DFT results

With DFT (r2SCAN), we obtain for Au$_{2}$InSn (Pm, No. 6) a spectral reflectance R(λ) at 450 nm of 78 %, a spectral reflectance R(λ) at 550 nm of 79 %, a spectral reflectance R(λ) at 633 nm of 82 % and a spectral reflectance R(λ) at 650 nm of 82 %.

Calculations on HfNi$_{9}$Ge$_{2}$ (P4/mmm, No. 123) with DFT (r2SCAN) yield a spectral reflectance R(λ) at 450 nm of 53 %, a spectral reflectance R(λ) at 550 nm of 61 %, a spectral reflectance R(λ) at 633 nm of 67 % and a spectral reflectance R(λ) at 650 nm of 68 %.

Calculations on Pd$_{6}$Ag$_{5}$Bi (Cmmm, No. 65) with DFT (r2SCAN) yield a spectral reflectance R(λ) at 450 nm of 55 %, a spectral reflectance R(λ) at 550 nm of 61 %, a spectral reflectance R(λ) at 633 nm of 61 % and a spectral reflectance R(λ) at 650 nm of 62 %.

With DFT (r2SCAN), we obtain for MgZrRh (Pnma, No. 62) a spectral reflectance R(λ) at 450 nm of 52 %, a spectral reflectance R(λ) at 550 nm of 54 %, a spectral reflectance R(λ) at 633 nm of 54 % and a spectral reflectance R(λ) at 650 nm of 54 %.

Calculations on CaPt2Al4 (Pnma) with DFT (r2SCAN) yield a spectral reflectance R(λ) at 450 nm of 38 %, a spectral reflectance R(λ) at 550 nm of 66 %, a spectral reflectance R(λ) at 633 nm of 72 % and a spectral reflectance R(λ) at 650 nm of 73 %.

Calculations on Sr4CaY3Te8 (R-3m) with r2SCAN+rVV10 yield a spectral reflectance R(λ) at 450 nm of 20 %, a spectral reflectance R(λ) at 550 nm of 14 %, a spectral reflectance R(λ) at 633 nm of 10 % and a spectral reflectance R(λ) at 650 nm of 10 %.

With DFT (r2SCAN), we obtain for CaLaCuSi$_{3}$ (Fmmm, No. 69) a spectral reflectance R(λ) at 450 nm of 41 %, a spectral reflectance R(λ) at 550 nm of 45 %, a spectral reflectance R(λ) at 633 nm of 44 % and a spectral reflectance R(λ) at 650 nm of 44 %.

Calculations on CaPtGa$_{2}$ (Cmcm, No. 63) with DFT (r2SCAN) yield a spectral reflectance R(λ) at 450 nm of 51 %, a spectral reflectance R(λ) at 550 nm of 51 %, a spectral reflectance R(λ) at 633 nm of 55 % and a spectral reflectance R(λ) at 650 nm of 55 %.

Calculations on HfRu5Al4 (P4/mmm) with DFT (r2SCAN) yield a spectral reflectance R(λ) at 450 nm of 41 %, a spectral reflectance R(λ) at 550 nm of 37 %, a spectral reflectance R(λ) at 633 nm of 32 % and a spectral reflectance R(λ) at 650 nm of 32 %.

Calculations on Ba$_{3}$Fe$_{2}$O$_{7}$ (I4/mmm, No. 139) with r2SCAN+U yield a spectral reflectance R(λ) at 450 nm of 27 %, a spectral reflectance R(λ) at 550 nm of 19 %, a spectral reflectance R(λ) at 633 nm of 16 % and a spectral reflectance R(λ) at 650 nm of 17 %.

With DFT (r2SCAN), we obtain for Sr$_{4}$Pt$_{2}$Au (R$\bar{3}$m, No. 166) a spectral reflectance R(λ) at 450 nm of 43 %, a spectral reflectance R(λ) at 550 nm of 32 %, a spectral reflectance R(λ) at 633 nm of 33 % and a spectral reflectance R(λ) at 650 nm of 38 %.

Calculations on CaLaIr$_{2}$Ga (Imm2, No. 44) with DFT (r2SCAN) yield a spectral reflectance R(λ) at 450 nm of 42 %, a spectral reflectance R(λ) at 550 nm of 45 %, a spectral reflectance R(λ) at 633 nm of 50 % and a spectral reflectance R(λ) at 650 nm of 51 %.

Calculations on BaCaPd$_{2}$Ga$_{2}$ (P$\bar{3}$m1, No. 164) with DFT (r2SCAN) yield a spectral reflectance R(λ) at 450 nm of 52 %, a spectral reflectance R(λ) at 550 nm of 68 %, a spectral reflectance R(λ) at 633 nm of 69 % and a spectral reflectance R(λ) at 650 nm of 69 %.

Calculations on Pd$_{8}$Cu$_{2}$Si (C2/m, No. 12) with DFT (r2SCAN) yield a spectral reflectance R(λ) at 450 nm of 58 %, a spectral reflectance R(λ) at 550 nm of 61 %, a spectral reflectance R(λ) at 633 nm of 63 % and a spectral reflectance R(λ) at 650 nm of 63 %.

Calculations on ScHf$_{5}$ (P$\bar{6}$2m, No. 189) with DFT (r2SCAN) yield a spectral reflectance R(λ) at 450 nm of 55 %, a spectral reflectance R(λ) at 550 nm of 58 %, a spectral reflectance R(λ) at 633 nm of 50 % and a spectral reflectance R(λ) at 650 nm of 49 %.

With DFT (r2SCAN), we obtain for LaRh$_{2}$ZnSi (P4/nmm, No. 129) a spectral reflectance R(λ) at 450 nm of 51 %, a spectral reflectance R(λ) at 550 nm of 53 %, a spectral reflectance R(λ) at 633 nm of 53 % and a spectral reflectance R(λ) at 650 nm of 53 %.

With DFT (r2SCAN), we obtain for Ca3Au2Zn (P4/mmm) a spectral reflectance R(λ) at 450 nm of 40 %, a spectral reflectance R(λ) at 550 nm of 46 %, a spectral reflectance R(λ) at 633 nm of 72 % and a spectral reflectance R(λ) at 650 nm of 75 %.

With DFT (r2SCAN), we obtain for HfTa$_{3}$B$_{4}$ (Pmm2, No. 25) a spectral reflectance R(λ) at 450 nm of 44 %, a spectral reflectance R(λ) at 550 nm of 48 %, a spectral reflectance R(λ) at 633 nm of 54 % and a spectral reflectance R(λ) at 650 nm of 55 %.

Calculations on Ti$_{5}$RhIr$_{6}$ (Immm, No. 71) with DFT (r2SCAN) yield a spectral reflectance R(λ) at 450 nm of 58 %, a spectral reflectance R(λ) at 550 nm of 56 %, a spectral reflectance R(λ) at 633 nm of 57 % and a spectral reflectance R(λ) at 650 nm of 57 %.

With DFT (r2SCAN), we obtain for SrZn$_{2}$Al (Pnma, No. 62) a spectral reflectance R(λ) at 450 nm of 56 %, a spectral reflectance R(λ) at 550 nm of 55 %, a spectral reflectance R(λ) at 633 nm of 56 % and a spectral reflectance R(λ) at 650 nm of 55 %.

With DFT (r2SCAN), we obtain for SrMg$_{10}$Zn$_{2}$ (Fmmm, No. 69) a spectral reflectance R(λ) at 450 nm of 81 %, a spectral reflectance R(λ) at 550 nm of 82 %, a spectral reflectance R(λ) at 633 nm of 81 % and a spectral reflectance R(λ) at 650 nm of 81 %.

Calculations on Dy1 Pt2 Si2 (I4/mmm) with DFT (r2SCAN) yield a spectral reflectance R(λ) at 450 nm of 42 %, a spectral reflectance R(λ) at 550 nm of 50 %, a spectral reflectance R(λ) at 633 nm of 52 % and a spectral reflectance R(λ) at 650 nm of 54 %.

With DFT (r2SCAN), we obtain for Pd$_{6}$SnB$_{2}$ (C2/m, No. 12) a spectral reflectance R(λ) at 450 nm of 48 %, a spectral reflectance R(λ) at 550 nm of 49 %, a spectral reflectance R(λ) at 633 nm of 52 % and a spectral reflectance R(λ) at 650 nm of 53 %.

With DFT (r2SCAN), we obtain for YCoAl$_{4}$ (Pmma, No. 51) a spectral reflectance R(λ) at 450 nm of 54 %, a spectral reflectance R(λ) at 550 nm of 53 %, a spectral reflectance R(λ) at 633 nm of 59 % and a spectral reflectance R(λ) at 650 nm of 59 %.